Simulation summary

According to DFT (LDA), TiTaAl6 (space group Cmmm) (under +1.5% of biaxial strain in the (001) plane ({110} on the underlying tetragonal axes)) has an a-axis lattice constant of 5.435 angstrom, a b lattice parameter of 8.615 angstrom and a lattice parameter c of 5.344 angstrom.

At the PBEsol+D3(BJ) level, the Al(Sb)⁰ defect in AlInSb₂ (space group P-4m2) (32-atom cell, from the pure elements) (remark: doubtful: it includes the strain energy of another functional's geometry) shows an E_form of 2.31 eV.

According to TPSS, the V(La)⁰ defect in IrLaGe₃ (space group I4mm) (25-atom cell) has a DOS near E_F (about ±0.4 eV) of 0.345 states/eV per atom.

At the DFT-PBEsol level, a neutral Cl interstitial in BaSrCl4 (space group P4/mmm) (24-atom cell) shows a net spin magnetic moment per cell of 1 μ_B and a largest on-site spin moment of 0.355 μ_B.

At the LDA (VWN) level, the (001) surface of rock-salt ScN (space group Fm-3m) (13.6 Å film) shows a computed VBM–CBM gap of 0.00 eV. Experimentally, bulk ScN (Fm-3m) has a band gap of 0.9 eV.

According to GFN1-xTB (tight binding), Ge₇Si₅ (space group P3m1) has a bulk modulus B of 75 GPa.

According to DFT-r2SCAN, AlGaScInO₆ (space group R3) (remark: doubtful: it includes the strain energy of another functional's geometry) has a formation energy from the elements of -2.70 eV/atom.

According to PW91, the (11-20) surface of HfSiC₂ (space group P3m1) (8.4 Å film) has an ionisation energy of 3.84 eV.